First-principles data

crystal	method	remark	result
HgMgSe (Hg content 12.5%)/HgMgSe (Hg content 25%) heterojunction on Hg$_{0.25}$Mg$_{0.75}$Se(001)	HSE06+SOC	-	conduction band step from Hg$_{0.125}$Mg$_{0.875}$Se to Hg$_{0.25}$Mg$_{0.75}$Se -0.283 eV; computed bandgap of Hg$_{0.25}$Mg$_{0.75}$Se 2.11 eV
HfGeO$_4$(001) [I4$_1$/a]/AlN(10$\bar{1}$0) [P6$_3$mc] interface	r2SCAN+rVV10 with HSE06 band edges	-	valence band step from AlN to HfGeO$_4$ -1.89 eV; conduction band step from AlN to HfGeO$_4$ -1.29 eV
XeF$_3$(10$\bar{1}$) [P2$_1$/c]/Bi$_2$Se$_3$(0001) [R$\bar{3}$m] interface	r2SCAN+rVV10 with HSE06 band edges	-	valence band step from Bi$_2$Se$_3$ to XeF$_3$ -3.22 eV; conduction band step from Bi$_2$Se$_3$ to XeF$_3$ 0.795 eV
YbHg(100) [Pm$\bar{3}$m]/CaWO$_4$(001) [I4$_1$/a] stack	r2SCAN+rVV10 with HSE06 band edges	this method failed a lab check: a barrier's change between two metals on one substrate	electron barrier height 0.390 eV; hole barrier height 5.19 eV